DFT results

We ran revTPSS on tetragonal RuRhAl2 (P4/mmm, No. 123) and found that its excess enthalpy over a mechanical mixture of Pm-3m RhAl and Pm-3m RuAl is -44.81 meV per atom.